Crystal & Symmetry & Method & Formation energy from the elements [eV atom⁻¹] \\
\hline
Lu3SnC & Pm-3m & PBEsol & -0.7 \\